DFT results

When polar orthorhombic (Pca21) HfO₂ with Sr on 3.12% of the cation sites and compensating vacancies on 1.56% of the O sites ((001) film at -1% biaxial strain, one quasi-random Hf31SrO63 cell, uniform polarization reversal through the tetragonal structure) is calculated with r²SCAN (remark: the same calculation in r2SCAN+rVV10 missed its lab check; the tetragonal structure is distorted; real films switch at far lower fields), the intrinsic coercive field from the path's steepest slope (forward) is 17.7 MV/cm and the intrinsic coercive field from the path's steepest slope (backward) is 11.6 MV/cm.
We ran HSE06-D3(BJ)//r2SCAN+rVV10 on an inhibitor layer of (dimethylamino)trimethylsilane (bound by SiMe3(NMe2) + H* → SiC3H9* + C2H7N) on Si(100)-(2×1), with one OH and one H on each dimer, and every OH on the same side of the row (1.18 nm² cell) (remark: r2SCAN+rVV10 missed its lab check on layers' densities and losses) and found that its reaction energy per added molecule (from 0 to 0.8 per nm²) is -1.03 eV, its reaction energy per added molecule (from 0.8 to 1.7 per nm²) is -1.10 eV, its reaction energy per added molecule (from 1.7 to 2.5 per nm²) is -0.87 eV and its reaction energy per added molecule (from 2.5 to 3.4 per nm²) is -0.97 eV.
We ran RPBE on Ti on Rh's site in RhSi (Pnma) (remark: not checked against measurements) and found that its formation energy relative to that of Ti's most stable site (extreme Rh-rich limit, where a native defect costs no energy) is 3.10 eV, its formation energy relative to that of Ti's most stable site (extreme Si-rich limit, where a native defect costs no energy) is 0.00 eV and its formation energy relative to that of Ti's most stable site (chemical potentials midway between their two extremes) is 0.26 eV.
When a nitrogen vacancy defect in sinoite (Si₂N₂O) (net spin 0 μB at charge -1 and 1 μB at charge -2) is calculated with r²SCAN (remark: such values missed their lab check), the relaxation energy (charge -1, from the geometry of charge -2) is 0.95 eV, the Huang Rhys factor (charge -1, from the geometry of charge -2) is 16, the effective phonon energy (charge -1, along the -1/-2 configuration coordinate) is 50 meV, the relaxation energy (charge -2, from the geometry of charge -1) is 0.88 eV, the Huang Rhys factor (charge -2, from the geometry of charge -1) is 15 and the effective phonon energy (charge -2, along the -1/-2 configuration coordinate) is 50 meV.
We ran a collision-limit estimate on ωB97M(2)//PBE0-D3(BJ) with Lindemann falloff on the gas-phase reaction CH2NCCH → CHCNCH + H (remark: not checked against measurements) and found that its log10 of an upper bound on the rate constant in s⁻¹ (300 °C, in 100 Pa of N2) is -21.2.
We ran PBEsol on HSE06 geometries on a defect pair of a silicon vacancy defect and an oxygen vacancy defect in quartz (SiO₂) (No. 154) (charge +1, spin 1/2, about C1 symmetry, nucleus: Si with 4 O at 1.60 to 1.64 Å, 4.33 Å from the atom with the most spin) (remark: this charge is never the stable one) and found that its net spin on the atom (in its Voronoi cell) is 0.000 electrons.
When the transition state of the gas-phase reaction HfCp2Cl2 + Si(OH)(CH3)(OSiH3)2 → Hf(OSi(CH3)(OSiH3)2)CpCl2 + CpH (singlet path; second reactant: a molecular model of a silanol beside a methyl; surface modeled: a low-k organosilicate) is calculated with ωB97X-D3(BJ), the Hf-C distance (breaking bond) is 2.57 Å, the Hf-C Mayer bond order (breaking bond) is 0.73, the H-O distance (breaking bond) is 1.28 Å, the H-O Mayer bond order (breaking bond) is 0.30, the Hf-O distance (forming bond) is 2.09 Å and the Hf-O Mayer bond order (forming bond) is 0.64.
We ran ωB97M-V//ωB97X-D3(BJ) on the reaction Ta(SH)₄(g) + e⁻ → Ta(SH)₃⁺(g) + SH(g) + 2e⁻ (remark: not checked against measurements) and found that its thermochemical threshold energy at 0 K is 10.79 eV.
When the reaction SiHF2* → SiHF* + F* on Ru(0001) is calculated with harmonic transition-state theory on optB88-vdW//rev-vdW-DF2 (remark: the same calculation in rev-vdW-DF2 missed its lab check on barriers; a bond is so stretched that an adsorbate may be little more than its pieces; further bonds break past the saddle), the log10 of the backward rate constant in s⁻¹ (300 °C, per site at unit coverages) is 10.2.
We ran ωB97M-V/SMD//B3LYP-D4 on the second transition state in the aqueous oxidation of the Si-Ge bond of SiH(GeH3)F-GeH3 (a cluster model of SiGe) by peracetic acid (3 further explicit waters, etchant at 1 mol/L, multistep oxidation; at this point: Ge-O forms, Si-Ge breaks, O-O breaks and 2 H transfers) and found that its Si-Ge Wiberg bond order (bond to the leaving group) is 0.72, its intrinsic atomic orbital charge on the central Si is 0.95 e and its intrinsic atomic orbital charge on the leaving Ge is 0.20 e.
When interstitial O in amorphous In-Zn oxide (In:Zn = 1:3) (at a site where it rests at charge 0 as a peroxide ion, with O bonded to Zn at 2.07 Å, In at 2.28 Å, In at 2.41 Å, and O bonded to Zn at 2.05 Å, Zn at 2.10 Å, In at 2.22 Å) is calculated with HSE (remark: a learned potential made the glass; not checked against measurements, and a related check on crystals missed; a single hole may be bound too weakly; one site in one model; includes a lasting rearrangement of the glass), the transition level below conduction band (0/-1) is 0.59 eV and the transition level above valence band (0/-1) is 1.39 eV.
When tetragonal CaNi₂Si₂ (No. 139) (r2SCAN structure) is calculated with LAK + Boltzmann transport with a constant relaxation time (remark: the same calculation in r2SCAN missed its lab check on Hall coefficients for a constant mean free path), the ordinary weak-field Hall coefficient at 295 K (negative if electron-like) (field along a) is 1.10 ×10⁻¹⁰ m³/C, the ordinary weak-field Hall coefficient at 295 K (negative if electron-like) (field along c) is 0.509 ×10⁻¹⁰ m³/C and the ordinary weak-field Hall coefficient at 295 K (negative if electron-like) (averaged over directions) is 0.900 ×10⁻¹⁰ m³/C.
We ran r²SCAN on Ta on the Al site at the Σ3 (112)[11̄0] symmetric tilt grain boundary of CsCl-type RuAl (2.29 solute atoms per nm²) and found that its shortest Ta-Ru distance is 2.59 Å, its shortest Ta-Al distance is 3.01 Å, its Bader charge of the Ta solute is 1.37 e and its expansion normal to the boundary, relative to the clean one is 0.07 Å.
When SiI3CH3 adsorbed on Si-terminated HfSi(210) (axes b < c < a) is calculated with detailed balance with unit sticking on optB88-vdW//rev-vdW-DF2 (remark: the same calculation in rev-vdW-DF2 missed its lab check on binding energies; an adsorbate has partly split; some starts fell apart, so it may be short-lived), the log10 of the desorption rate constant in s⁻¹ (200 °C) is -8.2, the log10 of the desorption rate constant in s⁻¹ (300 °C) is -3.8 and the log10 of the desorption rate constant in s⁻¹ (400 °C) is -0.8.
We ran HSE on titanium on the silicon site in β-Si₃N₄ (No. 176) (charge -1, spin 1/2, about Cs symmetry, nucleus: N with 2 Si at 1.67 to 1.68 Å and 1 Ti at 1.93 Å, 1.93 Å from the atom with the most spin, mean of 2 alike) and found that its isotropic ¹⁴N hyperfine coupling a is -4.11 MHz, its axial ¹⁴N hyperfine coupling b (A∥ = a + 2b) is -0.66 MHz, its quadrupole coupling eQVzz/h of ¹⁴N is 1.29 MHz, its field-gradient asymmetry η is 0.14, its net spin on the atom (in its Voronoi cell) is 0.015 electrons and its net s spin on the atom (in its PAW sphere) is -0.002 electrons.
When chromium in an interstitial position in α-GeSe is calculated with DD-RSH-CAM, the distance from the Cr atom to its nearest neighbour, Ge (charge +2) is 2.51 Å, the distance from the Cr atom to its nearest neighbour, Se (charge +1) is 2.53 Å and the distance from the Cr atom to its nearest neighbour, Se (charge 0) is 2.41 Å.
When Ge-O bond breaking by HCl(aq) in GeO₂ modeled as a Ge(OH)₂F-OGe(OH)₃ cluster (3 further explicit waters, etchant at 1 mol/L, its parts already together, associative path) is calculated with PBE0-D3(BJ)/SMD//B3LYP-D4 (remark: this method missed its lab check), the Gibbs energy of the reactant complex relative to the separated reactants (25 °C) is 3.4 kJ/mol, the Gibbs energy of the first transition state relative to the separated reactants (Ge-Cl forms, 25 °C) is 9.7 kJ/mol, the Gibbs energy of the first intermediate relative to the separated reactants (adduct, 25 °C) is 0.7 kJ/mol, the Gibbs energy of the second transition state relative to the separated reactants (H transfer, 25 °C) is 12.4 kJ/mol, the Gibbs energy of the second intermediate relative to the separated reactants (adduct, 25 °C) is 11.9 kJ/mol and the Gibbs energy of the third transition state relative to the separated reactants (Ge-O breaks, 25 °C) is 28.8 kJ/mol.
When MoSe₂ (3 layers, stacking AbA/CaC/AbA) (sites lettered from the bottom, anions in capitals, doped by two symmetric gates, carriers at 300 K, atoms held fixed) is calculated with r2SCAN+rVV10 (remark: not checked against measurements), the share of the carriers on layer 1 from the bottom with 1×10¹³ electrons per cm² is 0.24, the share of the carriers on layer 2 from the bottom with 1×10¹³ electrons per cm² is 0.51, the share of the carriers on layer 3 from the bottom with 1×10¹³ electrons per cm² is 0.24, the share of the carriers on layer 1 from the bottom with 3×10¹³ electrons per cm² is 0.29, the share of the carriers on layer 2 from the bottom with 3×10¹³ electrons per cm² is 0.42 and the share of the carriers on layer 3 from the bottom with 3×10¹³ electrons per cm² is 0.29.
We ran rev-vdW-DF2 on the reaction Ni(cyclo[C(CHCH3)CHCHCHCH])(EtCp)* → Ni(EtCp)* + cyclo[C(CHCH3)CHCHCHCH]* on Ni/Si-terminated NiSi(111) (remark: the barrier may be far too high, as the path may not begin at the reactant's lowest pose) and found that its Ni-C distance in the transition state (breaking bond) is 2.87 Å, its magnitude of the transition state's imaginary frequency (rigid slab) is 62 cm-1, its net Bader charge on the adsorbate in the transition state is -1.77 e and its zero-point correction to the forward barrier is -0.02 eV.
We ran PBE0-D3(BJ)//ωB97X-D3(BJ) on the gas-phase DEA pathway from ZnH(OH) to the fragment anion OH⁻ and its neutral counterpart ZnH (remark: not checked against measurements) and found that its thermochemical threshold energy at 0 K is 2.60 eV.
We ran rev-vdW-DF2 on an ordered monolayer of the carboxylic acid C19H38O2 (R-COOH → RCOO* + ½ H2, R = octadecyl) on adsorbate-free W(110) surface (remark: not checked against measurements; a small difference, which magnifies errors) and found that its reaction energy per added molecule (on going from 4.04 to 4.72 per nm², negative if favourable) is -4.1 eV.
When the conversion of adsorbed Ti(N(CH₃)₂)2Cl₂ and AlCl₂ species into adsorbed Ti(N(CH₃)₂)2Cl and AlCl₃ species on Al₃Ti(110) with Al termination is calculated with harmonic transition-state theory on optB88-vdW//rev-vdW-DF2 (remark: the same calculation in rev-vdW-DF2 missed its lab check on barriers), the log10 of the forward rate constant in s⁻¹ (200 °C, per site at unit coverages) is 7.9, the log10 of the forward rate constant in s⁻¹ (300 °C, per site at unit coverages) is 8.7, the log10 of the forward rate constant in s⁻¹ (400 °C, per site at unit coverages) is 9.3 and the log10 of the backward rate constant in s⁻¹ (300 °C, per site at unit coverages) is 6.7.
We ran ωB97M-V/SMD//B3LYP-D4 on the aqueous cleavage of the Si-Si bond of Si(OH)F2-SiH3 (a cluster model of silicon) by HF2⁻ (3 further explicit waters, etchant at 1 mol/L, associative path) (remark: this method missed its lab check) and found that its Gibbs energy barrier at 25 °C (largest rise from the reactants or any minimum reached first) is 62.1 kJ/mol, its log10 of the Eyring rate per bond in s⁻¹ (25 °C, 1 mol/L of etchant) is 1.9 and its log10 of the second-order Eyring rate constant per bond in L mol⁻¹ s⁻¹ (25 °C, dilute limit) is 4.1.
We ran transition-state theory on r2SCAN+rVV10 on the reaction O-H* + Hf(NMe2)4 → O-Hf(NMe2)3* + HNMe2 (Hf(NMe2)4 = tetrakis(dimethylamido)hafnium) at a full inhibitor layer of methanesulfonic acid (bound by MeSO3H + OH* → CH3SO3* + H2O; 4.2 per nm²) on amorphous HfO₂ with 6.7×10¹⁴ OH/cm² (1.19 nm² cell, gas at 10 Pa) (remark: not checked against measurements; a surface atom is drawn up, over an unknown barrier; from a constrained structure, not a true saddle; one patch of a glass that a learned potential made; the top may be a constrained point on the way into the layer; with estimated vibrations) and found that its Arrhenius activation energy of the reaction from the adsorbed state (250 °C) is 1.34 eV, its log10 of the prefactor of the reaction from the adsorbed state in s⁻¹ (250 °C) is 13.1, its log10 of the rate constant of the reaction from the adsorbed state in s⁻¹ (250 °C) is 0.2 and its log10 of the reaction probability per collision (250 °C) is -17.4.